First-principles data

Calculations on a freestanding sheet of PtSSe (bilayer, parallel stacking, Se over S) with PBE+D3(BJ) (remark: doubtful) yield a conduction band minimum below the vacuum level of 5.34 eV.

With LDA, we obtain for a freestanding sheet of WSSe (bilayer, parallel stacking, S above a hollow site) (remark: doubtful) a conduction band minimum below the vacuum level of 3.55 eV.

Calculations on a freestanding sheet of ordered In0.5Ga0.5S (bilayer, parallel stacking, S above a hollow site) with HSE06@PBE (remark: doubtful) yield a conduction band minimum below the vacuum level of 3.95 eV.

Calculations on a sheet of Bi2SeTe2 with vdW-DF-cx yield a conduction band minimum below the vacuum level of 4.46 eV.

With PBE+D3(BJ), we obtain for a freestanding sheet of AsSbSe2Te (bilayer, 0° twist, Se atop Se) (remark: doubtful) a conduction band minimum below the vacuum level of 4.85 eV.

Calculations on a sheet of SnSe2 (two layers, turned 180°, Se over Se) with PBE+D3(BJ) yield a conduction band minimum below the vacuum level of 5.32 eV.

With HSE06@PBE, we obtain for a freestanding sheet of SnSb2Te4 (bilayer, parallel stacking, Te above subsurface Te) a conduction band minimum below the vacuum level of 4.18 eV.

With PBE+D3(BJ), we obtain for a sheet of GaTe (two layers, turned 180°, Te over Te) a conduction band minimum below the vacuum level of 3.88 eV.